DFT results

a-InGaZnO4 model prepared by cooling at 3 K/ps, In atom (bonded to 6 O at 2.03 to 2.34 Å), melt-quench model no. 4, without defects by HSE06 on r2SCAN geometries (remark: such values missed their lab check, which had only other elements; a learned potential made the glass) -> indium-115 quadrupolar coupling C_Q -378 MHz